OH⁻ loss from RuF2(OH)⁻ to form RuF2 in the gas phase was studied in ωB97M-V//ωB97X-D3(BJ) (remark: not checked against measurements; a ground state's spin is unsure), where its dissociation energy at 0 K equals 3.12 eV.

Within r²SCAN with HSE06 band edges, a bromine-for-oxygen substitution in anatase TiO2 (remark: this method missed its lab check on levels) is found to have a zero phonon line (hole capture at charge +2) of 1.83 eV, a relaxation energy (hole capture at charge +2) of 1.56 eV, a mean phonon energy (hole capture at charge +2) of 27 meV, a lower bound on the Huang Rhys factor (hole capture at charge +2) of 58.6 and a classical barrier to nonradiative capture (hole capture at charge +2) of 0.01 eV.

Within harmonic transition-state theory on rev-vdW-DF2, the reaction CH2N* → CH2* + N* on Al-terminated Al3Ti(110) (remark: this method missed its lab check on barriers) is found to have a log10 of the forward rate constant in s⁻¹ (200 °C) of 2.0, a log10 of the forward rate constant in s⁻¹ (300 °C) of 3.9, a log10 of the forward rate constant in s⁻¹ (400 °C) of 5.3 and a log10 of the backward rate constant in s⁻¹ (300 °C, per site at unit coverages) of 1.0.

The reaction [C6H5S]* + Mo(CO)6 → [C6H5S]Mo(CO)5* + CO at a full inhibitor layer of benzenethiol (bound by PhSH + NH2* → C6H5S* + NH3; 3.4 per nm²), less one molecule per cell, on amorphous Si3N4 with 4.3 NH2 and 4.3 NH per nm² (1.16 nm² cell) was studied in optB88-vdW//r²SCAN+rVV10 (remark: not checked against measurements; from a constrained structure, not a true saddle; its edge-sharing tetrahedra may be unusually reactive; one patch of a glass that a learned potential made; the slab has a lower form), where its transition-state energy (relative to the separated reactants) equals 1.60 eV and its activation barrier (from the adsorbed state) equals 2.28 eV.

Within r²SCAN, a Zn atom (bonded to 4 O; 3.99 Å from the defect) at interstitial H (charge +1; as a hydroxyl; nearest metals Zn at 2.4 Å, Zn at 2.4 Å, Zn at 2.4 Å, Zn at 2.5 Å and Zn at 2.5 Å) in a-InZnO (In:Zn = 1:5) (remark: such values missed their lab check; a learned potential made the glass) is found to have a quadrupole coupling C_Q of ⁶⁷Zn of -16.3 MHz and a field-gradient asymmetry η of 0.41.

Within LAK on r²SCAN geometries, an O atom (bonded to 3 In and 1 Zn; 3.93 Å from the defect) at an O vacancy (charge +2; the missing O was bonded to 4 In; nearest metals In at 2.2 Å, In at 2.5 Å, In at 2.6 Å, In at 2.6 Å and In at 3.7 Å) in amorphous In-Ga-Zn oxide (In:Ga:Zn = 10:1:1) (remark: such values missed their lab check; a learned potential made the glass) is found to have a quadrupole coupling C_Q of ¹⁷O of 3.23 MHz.

Within PBE0-D3(BJ)//ωB97X-D3(BJ), the CO⁺ + RhCl(CO) + 2e⁻ fragmentation channel of gas-phase RhCl(CO)2 under electron impact (remark: not checked against measurements; a ground state's spin is unsure) is found to have a thermochemical threshold energy at 0 K of 15.91 eV.

Within rev-vdW-DF2, the band of the O-H stretch of weakly hydrogen-bonded OH bonded to two Al (2 modes per cell) at the reacting site after the step O-H* + SiCl4 → O-SiCl3* + HCl on hydroxylated (0001) surface of α-Al2O3 at a bridging OH coverage of 15.3 nm⁻² (lateral cell size 1.4 nm²) (remark: such values missed their lab check in r2SCAN+rVV10; the product may have lower forms) is found to have a harmonic wavenumber (intensity-weighted mean) of 3670 cm-1.

CeO2 [Fm-3m, No. 225] (fluorite phase, (111)[11-2] shear deformation with the remaining strain components free to relax) was studied in r²SCAN, where its stiffness of the softest long-wavelength acoustic wave (at 17.5% shear strain) equals 29.8 GPa.

V_Mo-V_Si divacancy in Mo3Si [Pm-3n, No. 223] was studied in RPBE (remark: not checked against measurements), where its binding energy (positive if they attract) (Si vacancy and Mo vacancy) equals -0.12 eV.

The reaction [C4H9S]* + WCl5 → Cl* + [C4H9S]WCl4 at a full inhibitor layer of butanethiol (bound by BuSH → C4H9S* + ½ H2; 5.6 per nm²), less one molecule per cell, on pristine TiN(100) (lateral cell area: 1.78 nm²) was studied in r²SCAN+rVV10 (remark: not checked against measurements; in the adsorbed product the ligand only bridges to the surface; other bonds change too; the reference layer relaxed to a lower form), where its reaction energy (from the separated reactants to the adsorbed products) equals -1.20 eV.

Within r²SCAN+rVV10, (dimethylamino)trimethylsilane adsorbed on Si(100)-(2×1), with one NH2 and one H on each dimer, and every NH2 on the same side of the row (1.18 nm² cell) is found to have a shortest distance from the molecule's N to the surface's H of 2.54 Å.

The reaction ZrCl4 → ZrCl3* + Cl* at a full inhibitor layer of aniline (bound by aniline → C6H6N* + ½ H2; 2.0 per nm²) on clean (110) surface of tungsten (1.48 nm² periodic slab, gas held at 10 Pa) was studied in transition-state theory on optB88-vdW//r²SCAN+rVV10 (remark: not checked against measurements; no saddle was found; other bonds change too; the product can fall back, so it assumes a further step that takes 1 s; the products lie above the transition state; the reference layer relaxed to a lower form; with estimated vibrations), where its log10 of the net rate per site in s⁻¹, ignoring competing reactions (150 °C) equals -0.1, its log10 of the net rate per site in s⁻¹, ignoring competing reactions (250 °C) equals -0.1 and its log10 of the net rate per site in s⁻¹, ignoring competing reactions (350 °C) equals -0.1.

the NO⁺ + Co(CO)(OH2) + 2e⁻ fragmentation channel of gas-phase Co(CO)(NO)(OH2) under electron impact was studied in r²SCAN-D4//ωB97X-D3(BJ) (remark: not checked against measurements), where its thermochemical threshold energy at 0 K equals 11.85 eV.

SnH3⁻ formation through loss of neutral SiH3 in DEA to gaseous SnH3(SiH3) was studied in PBE0-D3(BJ)//ωB97X-D3(BJ) (remark: not checked against measurements), where its thermochemical threshold energy at 0 K equals 0.95 eV.

Within transition-state theory on r²SCAN+rVV10, the reaction Cl* + H* → HCl(g) (recombinative desorption) at two neighbouring top atoms (Si-Cl and Ge-H) on otherwise H-passivated Si(111) surface (1.15 nm² slab cell) (remark: this method missed its lab check on barriers; a state with two lone dangling bonds may have a lower, spin-polarized form; the products lie above the transition state; the saddle may be that of another motion) is found to have a log10 of the rate constant of crossing the barrier in s⁻¹ (400 °C) of -5.9, a log10 of the rate constant of crossing the barrier in s⁻¹ (600 °C) of -1.3, a log10 of the rate constant of crossing the barrier in s⁻¹ (800 °C) of 1.7 and a log10 of the rate constant of crossing the barrier in s⁻¹ (1000 °C) of 3.7.